formula; space group; system; method; remark; result
cubic Ti4C3N; #221; -; PET-MAD-S 1.6 (machine-learned potential); -; "shear modulus (Hill average) 182.0 GPa; Young's modulus (Hill average) 441.1 GPa; elastic constant C11 530.9 GPa; elastic constant C12 117.2 GPa; elastic constant C44 167.1 GPa; Poisson's ratio (Hill average) 0.212"
Ge; -; 2D sheet; LDA; doubtful; work function 4.85 eV
HgSnSeTe; P4/mmm; -; vdW-DF-cx; -; volume 27.1 Å³ per atom
cubic perovskite CsCaBr3; -; -; LAK; -; calculated band gap 5.19 eV
tetragonal ordered W0.75Mo0.25O3; #107; at 6 GPa; RPBE; doubtful: the gap is so narrow that the bands may be inverted; mean electron mass 0.23 electron masses
tetragonal Cu; #139; -; r2SCAN; -; "density of states within about 0.2 eV of the Fermi level 0.293 states/eV per atom; mean Fermi velocity 11.39 10⁵ m/s"
rhombohedral Sc4IrCuAl2; #166; +1% biaxial strain in the (0001) plane; PBE; -; strain normal to the (0001) plane -0.471 %
ordered As2Se1.5S1.5; -; 2D sheet, +4% uniaxial strain along a shortest lattice vector; PBEsol; -; transverse strain in the plane -0.950 %
orthorhombic ordered W0.25Mo0.75; #65; -4.5% uniaxial strain along [010], other dimensions held; EAM (force field); without LO-TO splitting; top optical phonon 284 cm⁻¹
Sn3GeO8; I-42m; +2.4% biaxial strain in the (001) plane; PBEsol; -; calculated band gap 0.53 eV
hexagonal In2SbI; #186; +2% biaxial strain in the (0001) plane; PBE+D3(BJ); without LO-TO splitting; top optical phonon 174 cm⁻¹
tetragonal ordered Hg0.5Mg0.5Se0.5Te0.5; #123; -; PBE; -; "density of states within about 0.2 eV of the Fermi level 0.282 states/eV per atom; mean Fermi velocity 7.065 10⁵ m/s"
Au2Ge2Te5; P-3m1; -; PBE+SOC; doubtful; density of states within about 0.2 eV of the Fermi level 0.442 states/eV per atom
tetragonal TaSi2; #139; -; LDA; doubtful: it includes the strain energy of another functional's geometry; energy relative to the Fddd structure 42.15 meV/atom
tetragonal Fe6CoPt; #123; -1.2% uniaxial strain along [110]; PBE; -; "density of states within about 0.2 eV of the Fermi level 0.610 states/eV per atom; spin polarisation near the Fermi level -45.23 %; largest spin moment on one atom 2.749 μB; energy relative to the unstrained cell 0.838 meV/atom; uniaxial stress, positive in tension -1.694 GPa"
orthorhombic ordered Ge0.5Si0.5O2; #65; +1.5% biaxial strain in the (001) plane; PET-OMat-S (machine-learned potential); -; "energy relative to the unstrained cell 4.375 meV/atom; mean in-plane stress, positive in tension 5.061 GPa"
InGaPSb; P3m1; -1.6% biaxial strain in the (0001) plane; PBE; -; volume 27.7 Å³ per atom
hexagonal VReSe4; #187; on the lattice of WReSe4; PBE+D3(BJ); -; "mean distance to the nearest neighbour 2.500 Å; mean distance from the V site to its 6 nearest neighbours 2.476 Å"
tetragonal TiNiSi2; #123; -0.75% biaxial strain in the (110) plane; PBEsol; -; "density of states within about 0.2 eV of the Fermi level 0.469 states/eV per atom; mean Fermi velocity 4.108 10⁵ m/s; energy relative to the unstrained cell 1.532 meV/atom; mean in-plane stress, positive in tension -2.482 GPa"
Fe2CoNiB4; Pm; -1% biaxial strain in the (001) plane; PBE; -; calculated band gap 0.00 eV
orthorhombic ordered Zr0.25Ti0.75O2; #21; +2.4% biaxial strain in the (100) plane; GFN1-xTB (tight binding); doubtful; mean electron mass 1.36 electron masses
trigonal Co2NiSi6; #164; +1.2% uniaxial strain along [0001]; PBE; -; mean transverse strain -0.256 %
orthorhombic WAg; #65; -; PBEsol; -; "lattice constant a 3.027 Å; lattice constant b 4.384 Å; lattice constant c 4.853 Å; density 15.04 g/cm³; mean distance to the nearest neighbour 2.664 Å"
Sc2InAlN4; C2/m; +2.4% uniaxial strain along [100], other dimensions held; PET-OMat-S (machine-learned potential); -; "energy relative to the unstrained cell 7.228 meV/atom; uniaxial stress, positive in tension 8.464 GPa"
tetragonal RbCuAlN2; #115; +1% biaxial strain in the (001) plane; PBE; -; "lattice constant a 3.721 Å; lattice constant c 6.319 Å; density 3.871 g/cm³; mean distance to the nearest neighbour 2.208 Å; shortest distance from Cu to its first shell of neighbours 1.989 Å; longest distance from Cu to its first shell of neighbours 1.989 Å"
Li2PdFeF7; Imma; -; r2SCAN; -; net moment 0.27 μB per atom
HfZrNb2Si8; Imm2; -; r2SCAN; -; density of states within about 0.4 eV of the Fermi level 0.376 states/eV per atom
rhombohedral RuMn3S8; #148; -; PET-OMat-S (machine-learned potential); -; volume 14.0 Å³ per atom
A-type Gd2O3; -; +0.8% uniaxial strain along [0001]; SevenNet-0+D3(BJ) (machine-learned potential); -; "energy relative to the unstrained cell 0.308 meV/atom; uniaxial stress, positive in tension 0.891 GPa"
rock-salt TiN; Fm-3m; -1.5% biaxial strain in the (001) plane; PBEsol; -; "density of states within about 0.2 eV of the Fermi level 0.390 states/eV per atom; mean Fermi velocity 7.477 10⁵ m/s; energy relative to the unstrained cell 9.456 meV/atom; mean in-plane stress, positive in tension -11.58 GPa"
tetragonal ordered EuSe0.5Te0.5; #123; -; PET-OMat-S (machine-learned potential); -; energy of formation -1.85 eV per atom
trigonal NbSi2CGe2; #156; -; PET-MAD-S 1.6 (machine-learned potential); -; lowest optical phonon at the zone centre (negative if imaginary) 29.77 cm⁻¹